DFT results

PBEsol on r²SCAN geometries predicts that In_Pd substitutional defect in amorphous Pd80Si20 (averaged over sites) (remark: the same calculation in r2SCAN missed its lab check; a learned potential made the glass; some hops end in hardly any well; only 2 sites gave a value; sites were chosen for an easy hop of the host's atom) has an activation energy offset from palladium self-diffusion by vacancy hopping (migration energy difference minus vacancy binding energy) of -0.24 eV.